First-principles data

Calculations on a Zn atom (bonded to 3 Rh of the surface) of the adsorbed product of the step ZnEt* → Zn* + Et* (earlier: ZnEt2 dissociates at its bond to Et) on bare Rh(111) (coverage 1.01 per nm²) with PBEsol ΔSCF on r2SCAN+rVV10 geometries (remark: its lab check passed, but had no case like this; its calibration, in a metal, may not carry over; the product may have lower forms) yield a core-level Zn 2p3/2 binding energy (from the Fermi level, calibrated to one measured line) of 1021.05 eV. Calculations on a surface Zn atom (bonded to 3 O, and to F of the adsorbate; 0.1 Å above the adsorbate-free surface's top heavy atom; one of 2 alike) beside the adsorbed product of the step WF6 → WF5* + F* on bare wurtzite ZnO(10-10) (coverage 0.75 per nm²) with r2SCAN ΔSCF on r2SCAN+rVV10 geometries (remark: its lab check passed, but had no case like this; its calibration, in a metal, may not carry over; the product may have lower forms) yield a core-level Zn 2p3/2 binding energy (from the vacuum level of the adsorbate-free surface, calibrated to one measured line) of 1026.87 eV. With PBEsol ΔSCF on r2SCAN+rVV10 geometries, we obtain for a surface Zn atom (bonded to 2 S, and to 2 Cl of the adsorbate; 0.3 Å below the adsorbate-free surface's top heavy atom) beside reacted SiCl4 (split into Cl3Si (on S and Zn) and Cl (on Zn)) on bare zinc-blende ZnS(110) (coverage = 0.82/nm2) (remark: its lab check passed, but had no case like this; its calibration, in a metal, may not carry over; other products may be lower) a core-level Zn 2p3/2 binding energy (from the vacuum level of the adsorbate-free surface, calibrated to one measured line) of 1027.64 eV.